compound; system; theory; remark; result
process that consumes RhH(PF3)4(g) and 2 H2O2(g) and evolves 4 POF3(g) and 5/2 H2(g) per atom of solid rhodium deposited; -; optB88-vdW//rev-vdW-DF2; this method missed its lab check, putting depositions too far uphill; "reaction energy without zero-point or thermal corrections -6.46 eV; free energy of reaction, ΔG_r, at 200 °C and a partial pressure of 1 bar for each gas -8.81 eV; free energy of reaction, ΔG_r, at 300 °C and a partial pressure of 1 bar for each gas -9.21 eV; free energy of reaction, ΔG_r, at 400 °C and a partial pressure of 1 bar for each gas -9.59 eV"
HCl adsorbed on amine-functionalized monoclinic HfO2(001) with bridging NH2 and bridging OH at 3.8 and 3.8 per nm², respectively; undissociated, 0.95 molecules/nm²; ωB97M-V//r2SCAN+rVV10; "not checked against measurements; the surface is metastable, as it has a lower form; at best metastable, as a reacted form is lower in r2SCAN+rVV10"; adsorption energy E_ads (negative = exothermic) -0.26 eV
CHNCH(a) → HCN(a) + CH(a), CoAl(110), Al/Co termination; -; r2SCAN+rVV10//rev-vdW-DF2; "the same calculation in rev-vdW-DF2 missed its lab check; the energy of spin polarization is rev-vdW-DF2's; the slab's lower magnetic state isn't used"; activation energy (E_a) relative to the adsorbed reactant state 0.46 eV
amorphous InGaZnO4 of low density (5.53 g/cm³); "O atom (bonded to 1 In and 1 Ga; 3.59 Å from the defect) at interstitial H (charge -1; as H on metal; nearest metals Zn at 1.7 Å, In at 1.9 Å, Zn at 3.0 Å, Ga at 3.3 Å and Ga at 3.5 Å)"; r2SCAN; "not checked against measurements; a learned potential made the glass; usually not the lowest form at this charge; without the cell's charged background, about 0.2 eV higher per unit of positive charge; with the core hole its sign may differ"; "initial-state chemical shift of the O 1s binding energy from its mean in the defect-free film -1.18 eV; initial-state contribution to the O 1s binding energy shift, referenced to the same atom with no defect present -0.10 eV"
SiHF3 adsorbed on Mo(110); -; detailed balance with unit sticking on optB88-vdW//rev-vdW-DF2; "the same calculation in rev-vdW-DF2 missed its lab check on binding energies; some starts fell apart, so it may be short-lived"; "base-10 logarithm of the desorption rate constant in s⁻¹ at 200 °C 12.5; base-10 logarithm of the desorption rate constant in s⁻¹ at 300 °C 12.9; base-10 logarithm of the desorption rate constant in s⁻¹ at 400 °C 13.1"
dried amorphous SiO2 surface with strained, exposed Si and a free OH density of 1.4 nm⁻²; "C atom (in C9H17N2Zr; bonded to 3 H and N; one of 4 alike) of reacted ZrCp(NMe2)3 (split into C9H17N2Zr (on O) and C2H6N (on Si)), coverage 0.69 × 10¹⁴ cm⁻²"; HSE06 ΔSCF on r2SCAN+rVV10 geometries; "not checked against measurements; one small patch, and a learned potential made the glass; the surface is metastable, as it has a lower form; other products may be lower"; XPS chemical shift of C 1s relative to carbon bonded to 3 H and N in gaseous cyclopentadienyl tris(dimethylamino)zirconium 0.14 eV
gaseous Si(tBu)F3; name: (tert-butyl)trifluorosilane; r2SCAN-D4//ωB97X-D3(BJ); not checked against measurements; "first vertical ionization energy 10.47 eV; first adiabatic ionization energy 9.49 eV"
MoOBr4(ads) → MoOBr3(ads) + Br(ads) on Si-terminated Mo3Si(110); -; RPBE//rev-vdW-DF2; -; "activation energy (E_a) relative to the adsorbed reactant state 0.06 eV; transition-state energy relative to the gas-phase reactant -1.82 eV"
aqueous-phase Si–N bond rupture by the F⁻ ion at a corner SiF-NH linkage (silicon nitride modelled as a Si4(NH)6 cage with H on its other corners); with 3 extra explicit water molecules and 1 M etchant, via an associative route; PBE0-D3(BJ)/SMD//B3LYP-D4; this method missed its lab check; "Gibbs free energy of the reactant complex relative to the separated reactants at 25 °C 24.7 kJ mol⁻¹; free energy of the Si–F bond-forming transition state TS1 relative to the isolated reactants at 25 °C 58.8 kJ mol⁻¹; ΔG of the first intermediate (adduct) vs. separated reactants at 25 °C 25.4 kJ mol⁻¹; Gibbs free energy of the second transition state (H transfer) relative to the separated reactants at 25 °C 39.3 kJ mol⁻¹; Gibbs free energy of the second intermediate (adduct) relative to the separated reactants at 25 °C 37.3 kJ mol⁻¹; G_rel of the product complex (25 °C, reference: infinitely separated reactants) -56.4 kJ mol⁻¹"
SiBr4 adsorbed on Si-terminated HfSi(210) (axes b < c < a); -; rev-vdW-DF2; -; "closest Br(ads)–Hf(surf) contact 2.83 angstrom; max. Br-Si bond length (adsorbate) 2.31 angstrom"
clean (111) surface of copper; "surface Cu atom (bonded to H and 9 Cu, and to B of the adsorbate; 0.1 Å above the adsorbate-free surface's top heavy atom; one of 3 alike) beside intact adsorbed BH3, coverage 1.14 × 10¹⁴ cm⁻²"; r2SCAN on r2SCAN+rVV10 geometries; -; "Bader effective charge of copper in the ground state 0.08 e; Bader charge on core-ionised Cu, counting the hole's positive charge 0.59 e"
non-crystalline Ga2O3; "O atom (bonded to 3 Ga; 3.39 Å from the defect) at an O vacancy (charge +2; the missing O was bonded to 3 Ga; nearest metals Ga at 2.1 Å, Ga at 2.4 Å, Ga at 3.0 Å, Ga at 3.2 Å and Ga at 3.5 Å)"; LAK on r2SCAN geometries; "such values missed their lab check; a learned potential made the glass; the structure isn't a minimum in HSE06; includes a lasting rearrangement of the glass"; ¹⁷O quadrupolar coupling constant C_Q 6.28 MHz
the gas-phase reaction Hf(MeCp)(NEtMe)3 → Hf(MeCp)(NEtMe)2 + NEtMe; -; a collision-limit estimate on ωB97M-V//PBE0-D3(BJ); not checked against measurements; "upper bound on log10(k∞/s⁻¹) at 200 °C -20.6; upper bound on log10(k∞/s⁻¹) at 300 °C -13.4; upper bound on log10(k∞/s⁻¹) at 400 °C -8.3"
unpassivated germanium (100) in the p(2×2) tilted-dimer structure; C atom (bonded to 3 H and C) of intact adsorbed EtSH, coverage 0.78 × 10¹⁴ cm⁻²; HSE06 ΔSCF on r2SCAN+rVV10 geometries; not checked against measurements; C 1s XPS chemical shift from C bound to 3 H and one C in gas-phase CH3CH2SH -0.68 eV
interstitial O in amorphous In-Ga-Zn oxide (In:Ga:Zn = 5:1:3); at a site where it rests at charge 0 as a peroxide ion, with O bonded to Zn at 1.97 Å, In at 2.35 Å, and O bonded to In at 2.11 Å, In at 2.16 Å, Fermi level at the conduction band minimum, against ½O2; HISS; "a learned potential made the glass; not checked against measurements, and a related check on crystals missed; a single hole may be bound too weakly; one site in one model"; formation energy in charge state -1 0.42 eV
gaseous SiMe2(SiH3)⁺; singlet, cation of: dimethyl(silyl)silicon; ωB97X-D3(BJ); -; vibrational zero-point energy 2.671 eV